Simulation summary

GGA-PBEsol predicts that a sheet of PtS2 (+4% biaxial strain in its plane) has an electron affinity of 4.8 eV.

HSE predicts that PbHfO₂S (P4/mmm) has a calculated lowest direct band-gap energy E_dir of 2.158 eV.

GGA-PBEsol predicts that In₅BP₂As₄ (P1) (remark: doubtful: it includes the strain energy of another functional's geometry) has a formation energy from the elements of 0.0 eV/atom.

GGA-PBEsol predicts that Ti₂Si₃C₅ (P3m1) (pressure: 5 GPa) has a mean atomic volume of 11 Å³/atom.

r²SCAN predicts that LiSbSe₂ (I4₁/amd) (+1.5% biaxial strain parallel to (100), zero out-of-plane strain) has an elastic strain energy of 3.464 meV per atom and an average in-plane stress (σ_xx + σ_yy)/2 (tensile > 0) of 1.610 GPa.

EAM (force field) predicts that Pt₂Ni₃Cu₅ (C2/m) ([100] axis strained uniaxially by -1.5%) has a mean atomic volume of 12 Å³/atom.

MACE-MPA-0 (machine-learned potential) gives MgIn₂GeO₆ (P6̄m2) (remark: without LO-TO splitting) a highest optical phonon frequency at Γ of 731 cm⁻¹.

r²SCAN gives TiWO₅ (I4mm) a calculated bandgap energy of 1.1 eV.

r²SCAN gives Sr2BiTaO6 (Pmm2) a calculated lowest direct band-gap energy E_dir of 2.524 eV.

GGA-PBEsol gives SnWO₅ (Pm) (+1.5% biaxial strain parallel to (001), zero out-of-plane strain) a calculated bandgap energy of 0.4 eV.

SevenNet-l3i5 (machine-learned potential) gives chalcopyrite CuAlS2 (I-42d) (+2% uniaxial strain along [100]) an elastic strain energy of 1.265 meV per atom and a uniaxial stress (tension positive) of 1.102 GPa.

PET-OMAD-S (machine-learned potential) predicts that ordered W₀.₁₂₅Mo₀.₈₇₅N (P3m1) has a mean atomic volume of 10 Å³/atom.